We ran r2SCAN on Zr2N2Se [P63/mmc] and found that its average partial charge on zirconium by Bader partitioning is 2.30 e, its average partial charge on nitrogen by Bader partitioning is -1.69 e and its average partial charge on selenium by Bader partitioning is -1.22 e.